Calculated properties

ωB97M-V/SMD//B3LYP-D4 gives Ti-O bond breaking by HF(aq) in TiO₂ modeled as a Ti(OH)₃-OTi(OH)₃ cluster (1 additional explicit water molecule(s), 1 M etchant, pathway starting with coordination of the new group to the metal) (remark: this method missed its lab check; the change with temperature is unreliable; the metal has fewer neighbors than in many solids, so may react far more easily than its film; the metal may hold too few waters; ωB97M-V's barriers on metals are below measured ones; forms with a further bridge, which can be much lower, were left out) a Gibbs energy of activation at 80 °C taken as the largest increase from the reactants or any preceding minimum of 62.2 kJ mol⁻¹ and a base-10 logarithm of the per-bond Eyring rate in s⁻¹ at 80 °C and an etchant concentration of 1 mol L⁻¹ of 3.7.
ωB97M-V/SMD//B3LYP-D4 gives the aqueous cleavage of the Si-Si bond of Si(OH)3-SiF3 (a cluster model of silicon) by HF2⁻ (3 further explicit waters, etchant at 1 mol/L, associative path) (remark: this method missed its lab check; the change with temperature is unreliable) a Gibbs energy of activation at 80 °C taken as the largest increase from the reactants or any preceding minimum of 36.0 kJ mol⁻¹ and a base-10 logarithm of the per-bond Eyring rate in s⁻¹ at 80 °C and an etchant concentration of 1 mol L⁻¹ of 7.5.
ωB97M-V/SMD//B3LYP-D4 gives Si-N bond breaking by H₂F₃⁻(aq) in SiCN modeled as a Si(CH₃)₂(NH₂)-NHSiH₃ cluster (3 extra explicit H2O, [etchant] = 1 M, associative pathway) (remark: this method missed its lab check; the change with temperature is unreliable; probably overstates the barrier, as another protonated group would leave first; ωB97M-V's Si-N barriers are far below those from measured etch rates) a Gibbs energy of activation at 80 °C taken as the largest increase from the reactants or any preceding minimum of 43.9 kJ mol⁻¹ and a base-10 logarithm of the per-bond Eyring rate in s⁻¹ at 80 °C and an etchant concentration of 1 mol L⁻¹ of 6.4.
ωB97M-V/SMD//B3LYP-D4 predicts that the aqueous cleavage of the Sn-O bond of Sn(OH)3-OSn(OH)3 (a cluster model of SnO2) by F⁻ (6 further explicit waters, etchant at 1 mol/L, a path on which the metal first binds the new group) (remark: this method missed its lab check; the change with temperature is unreliable; rough, as its top isn't a saddle; the metal has fewer neighbors than in many solids, so may react far more easily than its film; the metal may hold too few waters; ωB97M-V's barriers on metals are below measured ones; forms with a further bridge, which can be much lower, were left out) has a Gibbs energy of activation at 80 °C taken as the largest increase from the reactants or any preceding minimum of 45.5 kJ mol⁻¹ and a base-10 logarithm of the per-bond Eyring rate in s⁻¹ at 80 °C and an etchant concentration of 1 mol L⁻¹ of 6.1.
ωB97M-V/SMD//B3LYP-D4 gives the aqueous cleavage of the Si-C bond of Si(OH)F2-CH2SiH3 (a cluster model of SiC or SiCO) by H3PO4 (3 further explicit waters, etchant at 1 mol/L, associative path) (remark: this method missed its lab check; the change with temperature is unreliable) a Gibbs energy of activation at 80 °C taken as the largest increase from the reactants or any preceding minimum of 176.5 kJ mol⁻¹, a base-10 logarithm of the per-bond Eyring rate in s⁻¹ at 80 °C and an etchant concentration of 1 mol L⁻¹ of -13.2, a Gibbs energy of activation at 160 °C taken as the largest increase from the reactants or any preceding minimum of 194.5 kJ mol⁻¹ and a base-10 logarithm of the per-bond Eyring rate in s⁻¹ at 160 °C and an etchant concentration of 1 mol L⁻¹ of -10.5.
ωB97M-V/SMD//B3LYP-D4 gives the aqueous cleavage of the Si-Si bond of SiF3-Si(SiH3)2GeH3 (a cluster model of SiGe) by HF (3 further explicit waters, etchant at 1 mol/L, associative path) (remark: this method missed its lab check; the change with temperature is unreliable; B3LYP-D4 and ωB97M-V disagree, so the saddle may be misplaced) a Gibbs energy of activation at 80 °C taken as the largest increase from the reactants or any preceding minimum of 99.1 kJ mol⁻¹ and a base-10 logarithm of the per-bond Eyring rate in s⁻¹ at 80 °C and an etchant concentration of 1 mol L⁻¹ of -1.8.
ωB97M-V/SMD//B3LYP-D4 predicts that the Si(OSiH₃)₃-H cluster (model of silicon's native oxide) with its Si-H bond oxidized by H₂SO₅ in water (3 extra waters included explicitly, relative to the preassociated etchant at 1 M, multistep oxidation path) (remark: this method missed its lab check; the change with temperature is unreliable) has a Gibbs energy of activation at 80 °C taken as the largest increase from the reactants or any preceding minimum of 138.4 kJ mol⁻¹, a decadic logarithm of the Eyring–Polanyi rate per bond in s⁻¹ at 80 °C with the pre-formed etchant complex at 1 mol dm⁻³ of -7.6, a Gibbs energy of activation at 130 °C taken as the largest increase from the reactants or any preceding minimum of 148.9 kJ mol⁻¹ and a decadic logarithm of the Eyring–Polanyi rate per bond in s⁻¹ at 130 °C with the pre-formed etchant complex at 1 mol dm⁻³ of -6.4.
ωB97M-V/SMD//B3LYP-D4 predicts that the aqueous cleavage of the Si-Si bond of Si(OH)3-SiH2SiH3 (a cluster model of silicon) by HF2⁻ (3 further explicit waters, etchant at 1 mol/L, associative path) (remark: this method missed its lab check; the change with temperature is unreliable) has a Gibbs energy of activation at 80 °C taken as the largest increase from the reactants or any preceding minimum of 61.8 kJ mol⁻¹ and a base-10 logarithm of the per-bond Eyring rate in s⁻¹ at 80 °C and an etchant concentration of 1 mol L⁻¹ of 3.7.